First-principles data

Calculations on the gas-phase electron-impact dissociative ionization e + PH(OH) → P(OH)⁺ + H + 2e with B2GP-PLYP-D3(BJ)//ωB97X-D3(BJ) (remark: not checked against measurements) yield a thermochemical threshold energy at 0 K of 11.43 eV.

With r²SCAN-D4//ωB97X-D3(BJ), we obtain for dissociative electron attachment to gas-phase RuF2(NH2) forming NH2⁻ and RuF2 (remark: not checked against measurements; a ground state's spin is unsure) a thermochemical threshold energy at 0 K of 1.63 eV.

Calculations on the gas-phase dissociative electron attachment e⁻ + SeH(SiMe3) → SeH + SiMe3⁻ with PBE0-D3(BJ)//ωB97X-D3(BJ) (remark: not checked against measurements) yield a thermochemical threshold energy at 0 K of 2.76 eV.

With r²SCAN-D4//ωB97X-D3(BJ), we obtain for the gas-phase dissociative ionization e⁻ + Be(OH)2 → Be(OH) + OH⁺ + 2 e⁻ (remark: not checked against measurements) a thermochemical threshold energy at 0 K of 18.64 eV.

Calculations on dissociative electron attachment to gas-phase MoCl2(OH) forming OH⁻ and MoCl2 with PBE0-D3(BJ)//ωB97X-D3(BJ) (remark: not checked against measurements) yield a thermochemical threshold energy at 0 K of 2.61 eV.

With B2GP-PLYP-D3(BJ)//ωB97X-D3(BJ), we obtain for the gas-phase ion-pair formation e⁻ + VO2 → VO⁺ + O⁻ + e⁻ (remark: not checked against measurements) a thermochemical threshold energy at 0 K of 11.60 eV.

Calculations on the gas-phase dissociative electron attachment e⁻ + GeEtCl → GeCl + C2H5⁻ with r²SCAN-D4//ωB97X-D3(BJ) (remark: not checked against measurements) yield a thermochemical threshold energy at 0 K of 2.77 eV.

Calculations on the gas-phase dissociative electron attachment e⁻ + nacnac → CH3NCCHC(CH3)NCH3 + CH3⁻ (parent molecule: the neutral radical of the N,N'-dimethyl-2,4-pentanediiminato ligand) with r²SCAN-D4//ωB97X-D3(BJ) (remark: not checked against measurements) yield a thermochemical threshold energy at 0 K of 1.75 eV.